Relaxed structures from a DFT study of IrCl(CO)3 adsorbed on Si-terminated IrSi(011) (axes b < a < c) precovered with 10.2 H per nm²

They can include metastable forms and reference structures, such as a clean host or a free molecule. Learned potentials proposed many of the starting structures, and made any amorphous part.

A slab (C3ClH16Ir49O3Si48), relaxed in rev-vdW-DF2 with the first 48 atoms held:
120
Lattice="13.176 0 0 -5.5698 11.9409 0 0 0 25" pbc="T T F"
Si 6.923 2.416 6
Si -0.296 2.818 6
Si 2.237 5.401 6
Si 8.194 5.803 6
Si -2.449 8.386 6
Si 3.507 8.788 6
Si 6.04 11.371 6
Si -1.179 11.774 6
Ir 0.398 0.6 6.788
Ir 4.62 2.107 6.788
Ir 8.888 3.585 6.788
Ir -0.066 5.092 6.788
Ir 4.201 6.571 6.788
Ir 8.423 8.078 6.788
Ir -0.485 9.556 6.788
Ir 3.737 11.063 6.788
Ir 6.696 0.194 7.05
Ir 10.963 1.672 7.05
Ir 2.009 3.179 7.05
Ir 6.277 4.657 7.05
Ir -2.677 6.164 7.05
Ir 1.59 7.643 7.05
Ir 5.812 9.15 7.05
Ir -3.096 10.628 7.05
Si 2.703 0.961 7.837
Si 8.66 1.364 7.837
Si 11.193 3.947 7.837
Si 3.973 4.349 7.837
Si 6.506 6.932 7.837
Si -0.713 7.334 7.837
Si 1.82 9.917 7.837
Si 7.777 10.319 7.837
Si 12.434 0.724 8.916
Si 5.215 1.126 8.916
Si 7.747 3.709 8.916
Si 0.528 4.111 8.916
Si 3.061 6.694 8.916
Si 9.018 7.096 8.916
Si -1.625 9.68 8.916
Si 4.331 10.082 8.916
Ir 10.131 0.415 9.704
Ir 1.222 1.894 9.704
Ir 5.444 3.401 9.704
Ir 9.712 4.879 9.704
Ir 0.758 6.386 9.704
Ir 5.025 7.864 9.704
Ir -3.929 9.371 9.704
Ir 0.339 10.849 9.704
Ir 11.788 2.935 9.892
Ir 7.099 5.924 9.896
Ir -1.879 7.442 9.911
Ir 2.417 8.928 9.942
Ir -2.26 11.899 9.896
Ir 7.507 1.483 10.031
Ir 2.831 4.481 9.975
Ir 6.628 10.449 9.979
Si 9.52 2.657 10.641
Si -1.189 5.233 10.625
Si 4.831 5.647 10.635
Si 0.109 8.611 10.634
Si -4.53 11.599 10.634
Si 3.497 2.247 10.656
Si 7.286 8.222 10.655
Si 2.601 11.203 10.684
Si 0.024 1.896 11.839
Si 8.489 4.905 11.836
Si 1.256 5.304 11.842
Si -3.414 8.324 11.849
Si 5.07 11.262 11.846
Si 5.965 2.325 11.897
Si 3.812 7.931 11.87
Si -0.789 10.962 11.868
Ir 10.915 1.645 12.482
Ir 1.939 3.093 12.538
Ir 6.195 4.634 12.472
Ir -2.723 6.103 12.48
Ir 1.513 7.582 12.483
Ir -3.116 10.602 12.481
Ir 4.009 1.193 12.646
Ir -0.672 4.144 12.593
Ir 3.511 5.585 12.624
Ir 7.832 7.144 12.614
Ir -1.117 8.611 12.615
Ir 5.749 9.068 12.6
Ir 7.327 11.521 12.636
Ir 8.23 2.621 12.675
Ir 3.086 10.197 12.741
Ir 6.632 0.221 12.966
Si 9.064 0.507 13.547
Si 1.736 0.822 13.509
Si 10.258 3.857 13.5
Si -0.455 6.393 13.515
Si 5.558 6.799 13.515
Si 0.754 9.667 13.481
Si 4.219 3.446 13.565
Si 8.083 9.389 13.553
H 11.278 1.684 14.038
H -2.961 6.357 14.045
H 1.688 3.342 14.099
H 6.388 4.562 14.06
H 1.736 7.443 14.058
H -2.818 10.484 14.053
H 8.202 3 14.238
H 3.541 5.921 14.198
H 5.573 9.278 14.17
H 7.295 11.814 14.221
C 6.26 0.603 14.85
H 1.664 0.872 15.001
H 4.347 3.441 15.05
H 10.2 3.913 14.992
H -0.353 6.364 15.01
H 5.515 6.793 15.005
H 8.288 9.309 15.032
Ir 1.804 10.662 15.284
O 5.838 1.392 15.619
Cl 9.389 0.463 15.704
C 2.956 9.194 15.691
O 3.578 8.328 16.129
C 0.614 10.494 16.731
O -0.147 10.294 17.573

A slab (C3ClH16Ir49O3Si48), relaxed in rev-vdW-DF2 with the first 48 atoms held:
120
Lattice="13.176 0 0 -5.5698 11.9409 0 0 0 25" pbc="T T F"
Si 6.923 2.416 6
Si -0.296 2.818 6
Si 2.237 5.401 6
Si 8.194 5.803 6
Si -2.449 8.386 6
Si 3.507 8.788 6
Si 6.04 11.371 6
Si -1.179 11.774 6
Ir 0.398 0.6 6.788
Ir 4.62 2.107 6.788
Ir 8.888 3.585 6.788
Ir -0.066 5.092 6.788
Ir 4.201 6.571 6.788
Ir 8.423 8.078 6.788
Ir -0.485 9.556 6.788
Ir 3.737 11.063 6.788
Ir 6.696 0.194 7.05
Ir 10.963 1.672 7.05
Ir 2.009 3.179 7.05
Ir 6.277 4.657 7.05
Ir -2.677 6.164 7.05
Ir 1.59 7.643 7.05
Ir 5.812 9.15 7.05
Ir -3.096 10.628 7.05
Si 2.703 0.961 7.837
Si 8.66 1.364 7.837
Si 11.193 3.947 7.837
Si 3.973 4.349 7.837
Si 6.506 6.932 7.837
Si -0.713 7.334 7.837
Si 1.82 9.917 7.837
Si 7.777 10.319 7.837
Si 12.434 0.724 8.916
Si 5.215 1.126 8.916
Si 7.747 3.709 8.916
Si 0.528 4.111 8.916
Si 3.061 6.694 8.916
Si 9.018 7.096 8.916
Si -1.625 9.68 8.916
Si 4.331 10.082 8.916
Ir 10.131 0.415 9.704
Ir 1.222 1.894 9.704
Ir 5.444 3.401 9.704
Ir 9.712 4.879 9.704
Ir 0.758 6.386 9.704
Ir 5.025 7.864 9.704
Ir -3.929 9.371 9.704
Ir 0.339 10.849 9.704
Ir 2.808 4.446 9.9
Ir 7.087 5.92 9.902
Ir -1.883 7.453 9.903
Ir 2.419 8.93 9.947
Ir -2.258 11.897 9.895
Ir 7.512 1.484 10.031
Ir -1.369 2.967 9.962
Ir 6.63 10.451 9.984
Si 3.51 2.246 10.644
Si -1.184 5.276 10.611
Si 4.79 5.63 10.646
Si 0.115 8.611 10.621
Si -4.527 11.596 10.633
Si 9.529 2.648 10.659
Si 7.283 8.217 10.663
Si 2.607 11.204 10.689
Si 0.023 1.873 11.842
Si 8.486 4.903 11.839
Si 1.277 5.284 11.822
Si 5.979 2.329 11.892
Si 3.833 7.955 11.883
Si -3.425 8.32 11.853
Si -0.779 10.963 11.869
Si 5.077 11.28 11.856
Ir 1.983 3.088 12.477
Ir 6.197 4.633 12.49
Ir -2.714 6.101 12.459
Ir 1.526 7.553 12.487
Ir -3.108 10.596 12.479
Ir 4.028 1.194 12.64
Ir 10.917 1.628 12.553
Ir -0.681 4.069 12.605
Ir 3.568 5.651 12.605
Ir 7.823 7.137 12.626
Ir -1.112 8.616 12.592
Ir 5.767 9.091 12.607
Ir 7.346 11.526 12.647
Ir 8.234 2.619 12.68
Ir 3.088 10.196 12.746
Ir 6.639 0.219 12.961
Si 1.763 0.82 13.5
Si 4.241 3.468 13.533
Si 10.257 3.849 13.525
Si -0.461 6.421 13.477
Si 5.517 6.814 13.542
Si 0.765 9.648 13.476
Si 9.062 0.498 13.569
Si 8.089 9.384 13.562
H -2.944 6.352 14.026
H 1.857 7.346 14.041
H -2.804 10.477 14.05
H 11.267 1.657 14.108
H 1.83 3.3 14.053
H 6.407 4.573 14.075
H 8.2 2.993 14.244
H -0.385 4.191 14.186
H 5.581 9.285 14.178
H 7.322 11.821 14.231
C 6.246 0.591 14.845
H 1.694 0.901 14.991
H 4.274 3.5 15.026
H 10.144 3.97 15.007
H -0.375 6.391 14.969
H 5.472 6.809 15.037
H 8.304 9.303 15.04
Ir 1.783 10.656 15.287
O 5.812 1.385 15.603
Cl 9.34 0.459 15.737
C 2.951 9.204 15.71
O 3.588 8.358 16.165
C 0.575 10.475 16.717
O -0.194 10.261 17.547

A slab (C3ClH16Ir49O3Si48), relaxed in rev-vdW-DF2 with the first 48 atoms held:
120
Lattice="13.176 0 0 -5.5698 11.9409 0 0 0 25" pbc="T T F"
Si 6.923 2.416 6
Si -0.296 2.818 6
Si 2.237 5.401 6
Si 8.194 5.803 6
Si -2.449 8.386 6
Si 3.507 8.788 6
Si 6.04 11.371 6
Si -1.179 11.774 6
Ir 0.398 0.6 6.788
Ir 4.62 2.107 6.788
Ir 8.888 3.585 6.788
Ir -0.066 5.092 6.788
Ir 4.201 6.571 6.788
Ir 8.423 8.078 6.788
Ir -0.485 9.556 6.788
Ir 3.737 11.063 6.788
Ir 6.696 0.194 7.05
Ir 10.963 1.672 7.05
Ir 2.009 3.179 7.05
Ir 6.277 4.657 7.05
Ir -2.677 6.164 7.05
Ir 1.59 7.643 7.05
Ir 5.812 9.15 7.05
Ir -3.096 10.628 7.05
Si 2.703 0.961 7.837
Si 8.66 1.364 7.837
Si 11.193 3.947 7.837
Si 3.973 4.349 7.837
Si 6.506 6.932 7.837
Si -0.713 7.334 7.837
Si 1.82 9.917 7.837
Si 7.777 10.319 7.837
Si 12.434 0.724 8.916
Si 5.215 1.126 8.916
Si 7.747 3.709 8.916
Si 0.528 4.111 8.916
Si 3.061 6.694 8.916
Si 9.018 7.096 8.916
Si -1.625 9.68 8.916
Si 4.331 10.082 8.916
Ir 10.131 0.415 9.704
Ir 1.222 1.894 9.704
Ir 5.444 3.401 9.704
Ir 9.712 4.879 9.704
Ir 0.758 6.386 9.704
Ir 5.025 7.864 9.704
Ir -3.929 9.371 9.704
Ir 0.339 10.849 9.704
Ir 2.81 4.462 9.895
Ir -1.883 7.45 9.9
Ir 6.612 10.436 9.902
Ir 7.486 1.448 9.951
Ir -1.378 2.968 9.974
Ir 7.111 5.95 9.975
Ir 2.421 8.929 9.953
Ir -2.248 11.926 9.98
Si 3.514 2.288 10.639
Si -1.182 5.272 10.624
Si 4.805 5.618 10.648
Si 7.3 8.259 10.633
Si 0.116 8.604 10.626
Si 9.49 2.619 10.669
Si 2.614 11.21 10.684
Si -4.553 11.57 10.654
Si 0.058 1.897 11.85
Si 1.281 5.289 11.825
Si -3.416 8.293 11.846
Si 5.112 11.296 11.838
Si 5.995 2.289 11.888
Si 8.521 4.863 11.862
Si 3.834 7.941 11.876
Si -0.789 10.914 11.875
Ir 2.011 3.109 12.464
Ir 6.214 4.561 12.529
Ir -2.683 6.09 12.465
Ir 1.54 7.55 12.495
Ir 5.805 9.1 12.503
Ir 10.967 1.612 12.574
Ir -0.675 4.064 12.629
Ir 3.592 5.653 12.6
Ir 7.797 7.029 12.624
Ir -1.091 8.603 12.609
Ir -3.127 10.53 12.567
Ir 7.415 11.589 12.617
Ir 3.977 1.077 12.653
Ir 8.321 2.639 12.666
Ir 3.114 10.176 12.725
Ir 6.685 0.217 12.934
Si 9.112 0.483 13.546
Si 4.244 3.459 13.507
Si -0.438 6.409 13.494
Si 5.539 6.787 13.541
Si 8.072 9.398 13.517
Si 0.789 9.65 13.482
Si 1.727 0.81 13.556
Si 10.249 3.827 13.564
H 1.861 3.282 14.047
H -2.833 6.285 14.046
H 1.866 7.34 14.049
H 11.409 1.548 14.106
H 6.505 4.446 14.098
H 5.619 9.286 14.082
H -2.814 10.415 14.13
H 4.091 1.237 14.245
H -0.384 4.173 14.211
H 8.089 7.178 14.2
C 6.462 0.689 14.827
H 1.575 0.968 15.036
H 4.281 3.434 14.997
H 10.119 3.958 15.048
H -0.341 6.38 14.985
H 5.436 6.883 15.027
H 8.142 9.331 15.008
Ir 1.817 10.671 15.284
O 6.192 1.56 15.575
Cl 9.419 0.405 15.717
C 2.904 9.175 15.76
O 3.512 8.314 16.223
C 0.57 10.577 16.691
O -0.226 10.417 17.509

A slab (C3ClH16Ir49O3Si48), relaxed in rev-vdW-DF2 with the first 48 atoms held:
120
Lattice="13.176 0 0 -5.5698 11.9409 0 0 0 25" pbc="T T F"
Si 6.923 2.416 6
Si -0.296 2.818 6
Si 2.237 5.401 6
Si 8.194 5.803 6
Si -2.449 8.386 6
Si 3.507 8.788 6
Si 6.04 11.371 6
Si -1.179 11.774 6
Ir 0.398 0.6 6.788
Ir 4.62 2.107 6.788
Ir 8.888 3.585 6.788
Ir -0.066 5.092 6.788
Ir 4.201 6.571 6.788
Ir 8.423 8.078 6.788
Ir -0.485 9.556 6.788
Ir 3.737 11.063 6.788
Ir 6.696 0.194 7.05
Ir 10.963 1.672 7.05
Ir 2.009 3.179 7.05
Ir 6.277 4.657 7.05
Ir -2.677 6.164 7.05
Ir 1.59 7.643 7.05
Ir 5.812 9.15 7.05
Ir -3.096 10.628 7.05
Si 2.703 0.961 7.837
Si 8.66 1.364 7.837
Si 11.193 3.947 7.837
Si 3.973 4.349 7.837
Si 6.506 6.932 7.837
Si -0.713 7.334 7.837
Si 1.82 9.917 7.837
Si 7.777 10.319 7.837
Si 12.434 0.724 8.916
Si 5.215 1.126 8.916
Si 7.747 3.709 8.916
Si 0.528 4.111 8.916
Si 3.061 6.694 8.916
Si 9.018 7.096 8.916
Si -1.625 9.68 8.916
Si 4.331 10.082 8.916
Ir 10.131 0.415 9.704
Ir 1.222 1.894 9.704
Ir 5.444 3.401 9.704
Ir 9.712 4.879 9.704
Ir 0.758 6.386 9.704
Ir 5.025 7.864 9.704
Ir -3.929 9.371 9.704
Ir 0.339 10.849 9.704
Ir 2.808 4.467 9.895
Ir 7.089 5.919 9.905
Ir -1.881 7.447 9.897
Ir 2.407 8.91 9.906
Ir 7.522 1.497 9.992
Ir -1.374 2.957 10.022
Ir 6.633 10.457 9.965
Ir -2.259 11.926 9.982
Si 3.505 2.293 10.619
Si -1.182 5.274 10.644
Si 4.8 5.627 10.642
Si 0.114 8.601 10.631
Si 9.54 2.623 10.674
Si 7.291 8.223 10.653
Si 2.61 11.199 10.652
Si -4.564 11.59 10.69
Si 5.967 2.315 11.848
Si 8.498 4.897 11.837
Si 1.286 5.307 11.843
Si 0.018 1.914 11.858
Si 3.862 7.933 11.855
Si -3.416 8.311 11.851
Si -0.833 10.855 11.857
Si 5.117 11.349 11.86
Ir 2.012 3.107 12.482
Ir 6.201 4.616 12.498
Ir -2.71 6.104 12.486
Ir 1.55 7.596 12.485
Ir 6.636 0.104 12.627
Ir 4.023 1.094 12.625
Ir 3.585 5.669 12.604
Ir 7.814 7.115 12.608
Ir -1.104 8.603 12.598
Ir 5.793 9.131 12.565
Ir 3.141 10.132 12.635
Ir -3.13 10.55 12.556
Ir 8.221 2.599 12.658
Ir -0.671 4.086 12.672
Ir 10.928 1.647 12.797
Ir 7.408 11.617 12.752
Si 8.84 0.412 13.445
Si 1.801 0.831 13.461
Si 4.255 3.485 13.495
Si -0.424 6.45 13.5
Si 5.534 6.839 13.528
Si 0.833 9.749 13.548
Si 10.228 3.897 13.568
Si 8.095 9.353 13.559
H -2.932 6.394 14.047
H 1.881 7.475 14.05
H 1.872 3.353 14.055
H 6.444 4.589 14.077
H 5.539 9.337 14.13
H -2.793 10.386 14.113
H 6.407 0.254 14.2
H 4.362 1.278 14.185
H 8.171 2.908 14.242
H -0.362 4.225 14.248
C 10.685 0.961 14.629
H 4.334 3.42 14.987
H 10.052 4.045 15.044
H -0.333 6.429 14.992
H 5.45 6.877 15.023
H 8.284 9.202 15.034
H 0.777 9.763 15.045
O 9.565 0.493 15.08
Ir 12.45 0.932 15.316
Cl 1.816 1.008 15.637
C 6.732 11.204 16.166
C -0.963 2.334 16.6
O 6.496 10.297 16.842
O -1.176 3.067 17.464

A slab (C3ClH16Ir49O3Si48), relaxed in rev-vdW-DF2 with the first 48 atoms held:
120
Lattice="13.176 0 0 -5.5698 11.9409 0 0 0 25" pbc="T T F"
Si 6.923 2.416 6
Si -0.296 2.818 6
Si 2.237 5.401 6
Si 8.194 5.803 6
Si -2.449 8.386 6
Si 3.507 8.788 6
Si 6.04 11.371 6
Si -1.179 11.774 6
Ir 0.398 0.6 6.788
Ir 4.62 2.107 6.788
Ir 8.888 3.585 6.788
Ir -0.066 5.092 6.788
Ir 4.201 6.571 6.788
Ir 8.423 8.078 6.788
Ir -0.485 9.556 6.788
Ir 3.737 11.063 6.788
Ir 6.696 0.194 7.05
Ir 10.963 1.672 7.05
Ir 2.009 3.179 7.05
Ir 6.277 4.657 7.05
Ir -2.677 6.164 7.05
Ir 1.59 7.643 7.05
Ir 5.812 9.15 7.05
Ir -3.096 10.628 7.05
Si 2.703 0.961 7.837
Si 8.66 1.364 7.837
Si 11.193 3.947 7.837
Si 3.973 4.349 7.837
Si 6.506 6.932 7.837
Si -0.713 7.334 7.837
Si 1.82 9.917 7.837
Si 7.777 10.319 7.837
Si 12.434 0.724 8.916
Si 5.215 1.126 8.916
Si 7.747 3.709 8.916
Si 0.528 4.111 8.916
Si 3.061 6.694 8.916
Si 9.018 7.096 8.916
Si -1.625 9.68 8.916
Si 4.331 10.082 8.916
Ir 10.131 0.415 9.704
Ir 1.222 1.894 9.704
Ir 5.444 3.401 9.704
Ir 9.712 4.879 9.704
Ir 0.758 6.386 9.704
Ir 5.025 7.864 9.704
Ir -3.929 9.371 9.704
Ir 0.339 10.849 9.704
Ir 7.502 1.474 9.908
Ir 11.782 2.943 9.909
Ir 2.815 4.458 9.908
Ir 7.096 5.928 9.909
Ir -1.871 7.446 9.91
Ir 2.408 8.913 9.908
Ir 6.618 10.429 9.909
Ir -2.277 11.898 9.91
Si 3.509 2.25 10.655
Si 9.486 2.639 10.655
Si -1.18 5.237 10.652
Si 4.801 5.623 10.654
Si 7.313 8.22 10.654
Si 0.112 8.61 10.66
Si 2.625 11.206 10.653
Si -4.572 11.594 10.655
Si 0.057 1.968 11.863
Si 6.007 2.38 11.865
Si 8.549 4.96 11.867
Si 1.322 5.36 11.859
Si 3.86 7.94 11.863
Si -3.363 8.347 11.866
Si -0.826 10.924 11.867
Si 5.122 11.334 11.864
Ir 6.698 0.176 12.506
Ir 10.944 1.665 12.517
Ir 2.011 3.158 12.512
Ir 6.259 4.652 12.514
Ir -2.67 6.146 12.518
Ir 1.573 7.637 12.51
Ir 5.812 9.131 12.509
Ir -3.115 10.62 12.518
Ir 4.056 1.204 12.637
Ir 8.308 2.694 12.638
Ir -0.632 4.183 12.629
Ir 3.62 5.676 12.634
Ir 7.858 7.176 12.639
Ir -1.063 8.663 12.648
Ir 3.171 10.16 12.634
Ir 7.424 11.649 12.637
Si 8.984 0.483 13.538
Si 1.767 0.887 13.54
Si 4.301 3.469 13.539
Si 10.256 3.874 13.535
Si -0.37 6.446 13.522
Si 5.565 6.858 13.539
Si 8.098 9.44 13.527
Si 0.887 9.846 13.545
H 6.469 0.392 14.078
H 11.239 1.55 14.088
H 1.784 3.381 14.083
H 6.556 4.545 14.085
H -2.847 6.403 14.093
H 1.864 7.534 14.083
H 5.581 9.353 14.079
H -2.809 10.513 14.087
H 9.075 0.442 15.033
H 1.691 0.956 15.036
H 4.395 3.429 15.034
H 10.175 3.944 15.032
H -0.236 6.36 15.008
H 5.469 6.935 15.03
H 8.171 9.406 15.024
H 0.819 9.924 15.036
O 8.086 6.442 16.247
C 9.137 6.864 16.467
Ir -2.335 7.512 16.845
C -2.904 9.355 16.918
O -3.194 10.45 17.071
C -1.663 5.734 17.199
Cl -0.188 8.319 17.316
O -1.254 4.71 17.496

A slab (H16Ir48Si48), relaxed in rev-vdW-DF2 with the first 48 atoms held:
112
Lattice="13.176 0 0 -5.5698 11.9409 0 0 0 25" pbc="T T F"
Si 6.923 2.416 6
Si -0.296 2.818 6
Si 2.237 5.401 6
Si 8.194 5.803 6
Si -2.449 8.386 6
Si 3.507 8.788 6
Si 6.04 11.371 6
Si -1.179 11.774 6
Ir 0.398 0.6 6.788
Ir 4.62 2.107 6.788
Ir 8.888 3.585 6.788
Ir -0.066 5.092 6.788
Ir 4.201 6.571 6.788
Ir 8.423 8.078 6.788
Ir -0.485 9.556 6.788
Ir 3.737 11.063 6.788
Ir 6.696 0.194 7.05
Ir 10.963 1.672 7.05
Ir 2.009 3.179 7.05
Ir 6.277 4.657 7.05
Ir -2.677 6.164 7.05
Ir 1.59 7.643 7.05
Ir 5.812 9.15 7.05
Ir -3.096 10.628 7.05
Si 2.703 0.961 7.837
Si 8.66 1.364 7.837
Si 11.193 3.947 7.837
Si 3.973 4.349 7.837
Si 6.506 6.932 7.837
Si -0.713 7.334 7.837
Si 1.82 9.917 7.837
Si 7.777 10.319 7.837
Si 12.434 0.724 8.916
Si 5.215 1.126 8.916
Si 7.747 3.709 8.916
Si 0.528 4.111 8.916
Si 3.061 6.694 8.916
Si 9.018 7.096 8.916
Si -1.625 9.68 8.916
Si 4.331 10.082 8.916
Ir 10.131 0.415 9.704
Ir 1.222 1.894 9.704
Ir 5.444 3.401 9.704
Ir 9.712 4.879 9.704
Ir 0.758 6.386 9.704
Ir 5.025 7.864 9.704
Ir -3.929 9.371 9.704
Ir 0.339 10.849 9.704
Ir 2.807 4.449 9.902
Ir 7.088 5.921 9.905
Ir -1.879 7.456 9.914
Ir 2.415 8.923 9.934
Ir -2.272 11.895 9.898
Ir 7.53 1.518 9.975
Ir -1.369 2.965 9.975
Ir 6.636 10.453 9.984
Si -1.183 5.276 10.628
Si 0.118 8.602 10.634
Si -4.535 11.602 10.643
Si 3.504 2.248 10.653
Si 9.529 2.647 10.669
Si 4.792 5.621 10.651
Si 7.293 8.214 10.668
Si 2.594 11.215 10.673
Si 8.497 4.913 11.841
Si 1.283 5.296 11.839
Si -0.875 10.931 11.827
Si 5.104 11.268 11.837
Si 0.005 1.879 11.865
Si 5.96 2.332 11.878
Si 3.849 7.908 11.876
Si -3.408 8.316 11.865
Ir 6.688 0.107 12.515
Ir 1.987 3.09 12.493
Ir 6.203 4.631 12.501
Ir -2.703 6.104 12.492
Ir 1.539 7.568 12.522
Ir -3.142 10.592 12.502
Ir 4.042 1.17 12.633
Ir 10.878 1.611 12.616
Ir -0.685 4.063 12.623
Ir 3.575 5.634 12.621
Ir 7.832 7.129 12.633
Ir -1.09 8.635 12.62
Ir 5.777 9.074 12.599
Ir 8.209 2.629 12.686
Ir 3.142 10.117 12.68
Ir 7.341 11.538 12.661
Si 8.927 0.424 13.351
Si 0.806 9.833 13.354
Si 1.777 0.832 13.52
Si 4.26 3.436 13.533
Si 10.26 3.852 13.548
Si -0.443 6.431 13.498
Si 5.523 6.81 13.55
Si 8.075 9.377 13.574
H 1.842 3.294 14.072
H 6.419 4.584 14.085
H -2.934 6.356 14.058
H 1.845 7.408 14.088
H -2.85 10.477 14.074
H 11.15 1.59 14.194
H 8.22 3.034 14.242
H -0.384 4.179 14.202
H 5.541 9.29 14.164
H 7.337 11.85 14.24
H 1.688 0.911 15.01
H 4.348 3.402 15.029
H 10.128 3.985 15.028
H -0.354 6.375 14.988
H 5.443 6.829 15.047
H 8.277 9.297 15.054
